With r2SCAN, we obtain for substitutional W on the Ru site in amorphous Ru50Ti50 (mean value over the sites sampled) (remark: not checked against measurements; a learned potential made the glass; sites were chosen for an easy hop of the host's atom) an Eb(solute–V_Ru), neighbouring pair, positive for attraction of -0.13 eV and a hopping barrier to a neighbouring vacant Ru site of 0.69 eV.